Calculated properties

[PBEsol (partly with r2SCAN force constants) + T-matrix and Boltzmann transport] 4H-carborundum (space group P63mc, hexagonal), Sb-on-Si substitution (Sb_Si), polytype 4H, site Si_h, q = +1, N_def = 1E20 cm^-3, carrier scattering excluded, direction-averaged (remark: the same calculation in r2SCAN missed its lab check on dopants that give free carriers; from a small supercell, whose images affect the defect strongly): κ_lat at 300 K with the defects modeled as pure mass disorder = 159 W/m·K